TASK predicts that the CaMgP(1 0 0) surface (space group I4/mmm, no. 139) (10.2 Å thick layer) has a work function of 2.9 eV.